Computed values

With TDDFT on the F centre (PBE0, in an embedded cluster), we obtain for orthorhombic Ba1 Cl1 F1 (Pnma, orthorhombic) a mean F-center absorption energy (TDDFT) of 2.87 eV, a photon energy hν of the lowest F-centre band component (TDDFT) of 2.75 eV and an energy splitting ΔE of the F center's optical absorption band in TDDFT of 0.34 eV.
With TDDFT on the F centre (PBE0, in an embedded cluster), we obtain for aluminate sodalite Ca4Al6O12S a mean F-center absorption energy (TDDFT) of 2.75 eV, a photon energy hν of the lowest F-centre band component (TDDFT) of 2.75 eV and an energy splitting ΔE of the F center's optical absorption band in TDDFT of 0.00 eV.
Calculations on tetragonal Li8 O1 S3 (I4/mmm, tetragonal) with TDDFT on the F centre (PBE0, in an embedded cluster) yield a mean F-center absorption energy (TDDFT) of 3.04 eV, a photon energy hν of the lowest F-centre band component (TDDFT) of 2.73 eV and an energy splitting ΔE of the F center's optical absorption band in TDDFT of 0.92 eV.